Compound, Space group, System, Method, Result
Cu6BiSbSe8, Amm2, -, PBEsol, volume per atom 23 Å^3/atom
Ca2PbI6, P-31m, -, PBEsol+D3(BJ), formation enthalpy -1.8 eV atom⁻¹
ZnBi2Se4, R3m, -, rev-vdW-DF2, formation enthalpy -0.3 eV atom⁻¹
Li6AsBi, P-6m2, -, r2SCAN, incompressibility 31 GPa
RhGa2, P4/mmm, -, optB88-vdW, formation enthalpy -0.4 eV atom⁻¹
CoFeAs, F-43m, -, PBEsol+DMFT, max. long-lived d moment (PM state) 1.206 μ_B; maximum short-time (τ = 0) d-shell moment 2.057 μ_B; quasiparticle mass enhancement 1/Z 2.297
BaRuN3, C2/m, -, PET-OMAD-S (machine-learned potential), modulus of rigidity (Hill average) 18.14 GPa; aggregate Young's modulus Y (VRH) 49.24 GPa; relative energy vs. the Pmc21 polymorph 15.64 meV per atom; isotropic Poisson ratio (VRH) 0.357; v_L (polycrystal) 4.081 km s⁻¹; transverse wave speed c_T in a polycrystalline solid 1.925 km s⁻¹
TaW4Cr4, I4/mmm, P = 9 GPa, r2SCAN, volume change -2.962 %
CsRbBr2F4, R-3m, -, r2SCAN, volume per atom 22 Å^3/atom
Hf2Sn2S5Se3, P3m1, -, HSE06+D3, calculated bandgap energy 1.3 eV
BaSrCa4P2Bi2, I4mm, -, HSE06, volume per atom 37 Å^3/atom
Pb5S2SeTe2, I4mm, at 4 GPa, GW (G0W0@HSE06), calculated lowest direct bandgap 0.470 eV